star-C4 adsorbed on Mo(110), star-C4: three bare carbon atoms around a fourth
functional: r2SCAN+rVV10//rev-vdW-DF2
remark: the same calculation in rev-vdW-DF2 missed its lab check
ΔE_form (ref. CH₄(g) and H₂(g)): 6.27 eV

CH3CHCH adsorbed on Ru(10-15)
functional: rev-vdW-DF2
remark: this method missed its lab check
ΔE_form (ref. CH₄(g) and H₂(g)): 1.65 eV

cyclo-C(CH₃)CH₂CH₂CH₂CH₂_ads at the Ir(111) surface
functional: RPBE//rev-vdW-DF2
remark: the same calculation in rev-vdW-DF2 missed its lab check
ΔE_form (ref. CH₄(g) and H₂(g)): 6.15 eV

B2 adsorbed on the Rh (111) facet
functional: r2SCAN+rVV10//rev-vdW-DF2
remark: the same calculation in rev-vdW-DF2 missed its lab check; the slab's lower magnetic state isn't used
ΔE_form (ref. BH₃(g) and H₂(g)): -2.75 eV

Zn(dmap) adsorbed on Ni(111), dmap: 1-dimethylamino-2-propoxide
functional: RPBE//rev-vdW-DF2
remark: the same calculation in rev-vdW-DF2 missed its lab check
formation energy with Zn(s), CH₄(g), H₂O(g), NH₃(g) and H₂(g) as reference species: 5.41 eV

amorphous InGaZnO₄ after uptake of one water molecule (molecular, or dissociative to give two OH), at a site beside a void where it rests at charge 0 as two hydroxyls, with O bonded to In at 2.15 Å, In at 2.25 Å, Ga at 2.27 Å, and O bonded to Zn at 2.05 Å, Zn at 2.12 Å, In at 2.38 Å, Fermi level at the conduction band minimum, against water vapour
functional: DD-PBE0
remark: a learned potential made the glass; not checked against measurements, and a related check on crystals missed; without dispersion; one site in one model
formation energy at charge 0: -0.34 eV

interstitial H₂ molecule in a-InZnO with In:Zn = 1:1, average over void-adjacent sites, EF = EC, referenced to gas-phase H₂
functional: HSE06 (relaxed in HSE06)
remark: a learned potential made the glass; not checked against measurements
E_f(intact H₂, q = 0): 0.29 eV

CH₂CHCH adsorbate on IrSi(011) with Si termination, indexed with axes b < a < c
functional: optB88-vdW//rev-vdW-DF2
remark: the same calculation in rev-vdW-DF2 missed its lab check
ΔE_form (ref. CH₄(g) and H₂(g)): 2.40 eV

N₂ molecule at an interstitial site in amorphous InGaZnO with an In:Ga:Zn ratio of 1:4:1, void-adjacent site where it sits as molecular N₂ in charge state 0, neither N bonded to a metal, EF at the CBM, relative to N₂ gas
functional: DD-PBE0
remark: a learned potential made the glass; not checked against measurements; without dispersion; one site in one model
formation energy at charge 0: 1.96 eV

AlI2 adsorbed on Cu(111)
functional: r2SCAN+rVV10//rev-vdW-DF2
remark: the same calculation in rev-vdW-DF2 missed its lab check
energy of formation from Al(s), HI(g) and H₂(g): -3.71 eV

SiFI adsorbed on Si-terminated ZrSi2(021) (axes c < a < b)
functional: optB88-vdW//rev-vdW-DF2
remark: the same calculation in rev-vdW-DF2 missed its lab check
E_f (vs. HF(g), SiH₄(g), HI(g), H₂(g)): -2.90 eV

Ni(NO) adsorbate on NiSi₂(111), Si-terminated
functional: optB88-vdW//rev-vdW-DF2
remark: the same calculation in rev-vdW-DF2 missed its lab check
formation energy taking Ni(s), NH₃(g), H₂O(g) and H₂(g) as the reference states: 2.46 eV

near-interfacial H_i defect in a heterostructure of HfO₂/SiO₂ on Si₀.₇₅Ge₀.₂₅(001) epitaxially strained to Si, 0.6 Å into the amorphous SiO2 from interface 4, the lower (001) face of Si0.75Ge0.25 against SiO2, bonded to 2 Si at charge +1, bonded to 1 Si at charge -1, Fermi level at the VBM of Si0.75Ge0.25, against H2 molecules
functional: DFT-HSE06
remark: one site in one model; its depth differs with its charge; not checked against measurements
formation energy of the defect with charge q = +1: 0.97 eV
formation energy of the defect with charge q = -1: 1.83 eV

SiCl₂OC(CH₃)(CHC(CH₃)(O)) surface species on (011)-oriented, Si-terminated PtSi (axes chosen so that b < a < c)
functional: rev-vdW-DF2
remark: this method missed its lab check; some starts fell apart, so it may be short-lived
formation energy with respect to gaseous CH₄, H₂O, SiH₄, HCl and H₂: 0.27 eV

Ti(N(CH3)2)2(NH2)Cl adsorbed on N/Ti-terminated TiN(100)
functional: RPBE//rev-vdW-DF2
remark: the same calculation in rev-vdW-DF2 missed its lab check
formation energy with Ti(s), CH₄(g), NH₃(g), HCl(g) and H₂(g) as reference species: 1.31 eV

CHCH(O)CHCHC adsorbed on the W (110) facet
functional: optB88-vdW//rev-vdW-DF2
remark: the same calculation in rev-vdW-DF2 missed its lab check
energy of formation from CH₄(g), H₂O(g) and H₂(g): 3.27 eV

AlH2(N(CH3)3) adsorbed on Al/Sc-terminated Al3Sc(111)
functional: r2SCAN+rVV10//rev-vdW-DF2
remark: the same calculation in rev-vdW-DF2 missed its lab check
formation energy taking Al(s), CH₄(g), NH₃(g) and H₂(g) as the reference states: 1.30 eV

atomic Co adsorbed on Si-terminated CoSi2(111) precovered with 16.1 Si per nm², in-plane cell area 1.12 nm²
functional: optB88-vdW//rev-vdW-DF2
remark: the same calculation in rev-vdW-DF2 missed its lab check on clean surfaces
ΔEf (reference: Co(s)): 0.53 eV
ΔΔE_ads vs. clean surface (positive = weaker binding): 0.74 eV

CH₃CCH₃ adsorbate on Al₃Ti(110), Al-terminated
functional: r2SCAN+rVV10//rev-vdW-DF2
remark: the same calculation in rev-vdW-DF2 missed its lab check
ΔE_form (ref. CH₄(g) and H₂(g)): 2.69 eV

SiF₂CH₃ adsorbed on RhSi(011) (MnP type, b < a < c setting) with Si termination
functional: rev-vdW-DF2
remark: this method missed its lab check
E_f (vs. CH₄(g), SiH₄(g), HF(g), H₂(g)): -3.30 eV